Within r²SCAN+rVV10, CuMnOSe [P2/c] is found to have an atomic volume of 16.8 Å^3/atom. Within r2SCAN, ScHf2N [P21/m] is found to have a calculated density of 9.92 g/cm^3, an energy relative to competing phases of 52 meV per atom, a cohesive energy of 6.43 eV per atom and a density of states at the Fermi level of 0.56 per eV per atom. Within r²SCAN+rVV10, AgSbTeSe [No. 156] is found to have a calculated min. direct gap of 0.59 eV. Fe2CoNi(102) [No. 123] was studied in r2SCAN, where its work function φ equals 4.78 eV. Within r2SCAN, NaSrNbVO6 [No. 4] is found to have a calculated density of 4.92 g/cm^3, an energy relative to competing phases of 29 meV per atom and a cohesive energy of 5.97 eV per atom. Within r2SCAN, Ru4As3 [No. 62] is found to have a magnetization M of 0.00 μB/atom. Within r2SCAN, Mg3MoN4(100) [No. 11] is found to have an E_vac − E_VBM of 5.13 eV. Within PET-MAD, harmonic, on a structure that the potential relaxed and DFT didn't, Ba3BiSnO4 [P4/nmm] is found to have a frequency of the softest zone-centre optic mode with a machine-learning interatomic potential (negative when imaginary) of -81 cm⁻¹, a MLIP highest zone-center phonon frequency without the non-analytical correction of 592 cm⁻¹, a minimum phonon frequency over cell-doubling q-points with a machine-learned interatomic potential (negative values denote imaginary frequencies) of -88 cm⁻¹, a frequency of the most unstable phonon mode with a machine-learned interatomic potential (negative, or 0 if all modes are stable) of -88 cm⁻¹ and a maximum phonon frequency (machine-learning potential) of 698 cm⁻¹. Within HSE06, MoSi2N4 [No. 160] is found to have a calculated min. direct gap of 2.60 eV. Within r2SCAN, AuGaSiO5 [No. 39] is found to have an atomic volume of 15.1 Å^3/atom. Ba4CaScRuMoO12 [No. 59] was studied in r²SCAN+U+rVV10, where its atomic volume equals 14.0 Å^3/atom. Ba3Y2P4 [No. 58] was studied in r2SCAN, where its magnetization M equals 0.00 μB/atom.